orthorhombic KSn3As3 in Pnma, no. 62 was studied in r²SCAN+rVV10, where its density equals 5.08 g/cm³, its energy above competing phases equals -30 meV/atom and its cohesive energy equals 3.25 eV/atom. Within DFT-PBEsol, orthorhombic Sc6Ni2Si in Immm, no. 71 is found to have a density of 4.10 g/cm³, an energy above competing phases of 34 meV/atom and a states at Fermi level of 0.82 per eV per atom. Within DFT-r2SCAN, tetragonal Ca4As2S in I-42d, no. 122 is found to have a density of 3.30 g/cm³, an energy above competing phases of 17 meV/atom and a cohesive energy of 4.10 eV/atom. Within DFT-r2SCAN, rhombohedral ZnAlPS in R3m, no. 160 is found to have a density of 3.22 g/cm³, an energy above competing phases of -8 meV/atom and a cohesive energy of 3.72 eV/atom.